Simulation summary

Task: estimate the PBE+D3(BJ) result for VTaSe₄ in P6̄m2 (opposite spins on successive (101̄0) layers).
Answer: net moment 0.0 μB per atom

Q: What does SevenNet-l3i5 (machine-learned potential) give for wurtzite SiGe?
A: The volume is 22 Å³ per atom.